When FeZrSi in Pnma is calculated with PBE, the calculated E_g sampled on the k-grid (possibly larger than the full-zone gap, set to 0 when less than 0.1 eV) is 0.00 eV. We ran PBE+U on V4Sr3Li2O13 in I4/mmm and found that its calculated E_g sampled on the k-grid (possibly larger than the full-zone gap, set to 0 when less than 0.1 eV) is 0.00 eV. We ran PBE+U on GdZnGe in P63/mmc and found that its calculated E_g sampled on the k-grid (possibly larger than the full-zone gap, set to 0 when less than 0.1 eV) is 0.00 eV. We ran r²SCAN on Al2Mn3Ge4O14 in P321 and found that its calculated E_g sampled on the k-grid (possibly larger than the full-zone gap, set to 0 when less than 0.1 eV) is 1.89 eV. When AgFeTb in Pnma is calculated with PBE (remark: 4f levels left out), the calculated E_g sampled on the k-grid (possibly larger than the full-zone gap, set to 0 when less than 0.1 eV) is 0.00 eV. When CoCd4O5 in C2/m is calculated with r²SCAN, the calculated E_g sampled on the k-grid (possibly larger than the full-zone gap, set to 0 when less than 0.1 eV) is 0.00 eV. We ran PBE+U on SnMn5La3O14 in P321 and found that its calculated E_g sampled on the k-grid (possibly larger than the full-zone gap, set to 0 when less than 0.1 eV) is 0.00 eV. When IrV2Ba3O9 in P63/mmc is calculated with r²SCAN, the calculated E_g sampled on the k-grid (possibly larger than the full-zone gap, set to 0 when less than 0.1 eV) is 0.00 eV. When NiAuF3 in R-3 is calculated with r²SCAN, the calculated E_g sampled on the k-grid (possibly larger than the full-zone gap, set to 0 when less than 0.1 eV) is 0.24 eV. When Gd5Re2C7 in Cmmm is calculated with PBE+U, the calculated E_g sampled on the k-grid (possibly larger than the full-zone gap, set to 0 when less than 0.1 eV) is 0.00 eV. When Rb2Co3CrF12 in C2/m is calculated with r²SCAN, the calculated E_g sampled on the k-grid (possibly larger than the full-zone gap, set to 0 when less than 0.1 eV) is 0.00 eV. We ran PBE on NiFe3Ti5Sb4 in R3m and found that its calculated E_g sampled on the k-grid (possibly larger than the full-zone gap, set to 0 when less than 0.1 eV) is 0.00 eV. We ran PBE on TmCoAl in Amm2 (remark: 4f levels left out) and found that its calculated E_g sampled on the k-grid (possibly larger than the full-zone gap, set to 0 when less than 0.1 eV) is 0.00 eV. We ran r²SCAN on NiNa2F4 in Pbam and found that its calculated E_g sampled on the k-grid (possibly larger than the full-zone gap, set to 0 when less than 0.1 eV) is 3.15 eV. When FeMnRb2F6 in P4/mmm is calculated with r²SCAN, the calculated E_g sampled on the k-grid (possibly larger than the full-zone gap, set to 0 when less than 0.1 eV) is 1.31 eV. We ran r²SCAN on V2K3RbF12 in P-4m2 and found that its calculated E_g sampled on the k-grid (possibly larger than the full-zone gap, set to 0 when less than 0.1 eV) is 0.78 eV. When AlGaFeO4 in Imma is calculated with r²SCAN, the calculated E_g sampled on the k-grid (possibly larger than the full-zone gap, set to 0 when less than 0.1 eV) is 0.13 eV. When BiMnBO4 in Cmce is calculated with PBE+U, the calculated E_g sampled on the k-grid (possibly larger than the full-zone gap, set to 0 when less than 0.1 eV) is 2.57 eV. We ran PBE on SnCu4FeTb in Pnma (remark: 4f levels left out) and found that its calculated E_g sampled on the k-grid (possibly larger than the full-zone gap, set to 0 when less than 0.1 eV) is 0.00 eV. We ran PBE+U on Be2CrO4 in Pbam and found that its calculated E_g sampled on the k-grid (possibly larger than the full-zone gap, set to 0 when less than 0.1 eV) is 1.06 eV. When VRu2YO7 in C2/c is calculated with r²SCAN, the calculated E_g sampled on the k-grid (possibly larger than the full-zone gap, set to 0 when less than 0.1 eV) is 0.00 eV. When Al8FePr3Ca2 in R3m is calculated with PBE (remark: 4f levels left out), the calculated E_g sampled on the k-grid (possibly larger than the full-zone gap, set to 0 when less than 0.1 eV) is 0.00 eV. When FeEr2C4 in Ibam is calculated with PBE (remark: 4f levels left out), the calculated E_g sampled on the k-grid (possibly larger than the full-zone gap, set to 0 when less than 0.1 eV) is 0.00 eV. When Sr3SbFeO6 in R-3c is calculated with PBE+U, the calculated E_g sampled on the k-grid (possibly larger than the full-zone gap, set to 0 when less than 0.1 eV) is 0.00 eV.